Calculated properties

Crystal & System & Functional & Remark & Result \\
\hline
surface-hydroxylated m-HfO₂(-111) (2.3 OH_t and 2.3 OH_br per nm²) & Br atom (bonded to Si) of intact adsorbed SiBr4, adsorbed at an areal density of 0.76/nm² & r²SCAN ΔSCF on r²SCAN+rVV10 geometries & its lab check passed, but had no case like this; partly dissociated, with a bond stretched by over 18%; at best metastable, as a reacted form is lower & Br 3d5/2 BE (vs. E_vac of the adsorbate-free surface, one-point calibration to experiment) 73.83 eV \\
bare Mo(110) & Br atom (in Br4Ti; bonded to Ti, and to 3 Mo of the surface; one of 2 alike) of reacted TiBr4 (split into Br2Ti (on Mo) and 2 × Br (on Mo)), coverage 0.89 per nm² & r²SCAN ΔSCF on r²SCAN+rVV10 geometries & its lab check passed, but had no case like this; other products may be lower & Br 3d5/2 core-level binding energy relative to EF (calibrated against one experimental peak) 69.88 eV \\